Calculated properties

Crystal  Symmetry  Theory  Remark  Energy relative to the composition-weighted average of Nb2C and Ti2C in their P-3m1 forms [meV atom⁻¹]
monoclinic TiNbC (titanium niobium carbide)  Cm, #8  HISS  doubtful: the cell and its end members may not have kept one structure  5.387